Simulation summary

compound  space group  theory  C13 [GPa]  C33 [GPa]  C44 [GPa]
BiSbSe2Te  R3m  PBE+D3(BJ)  26.32  47.80  33.16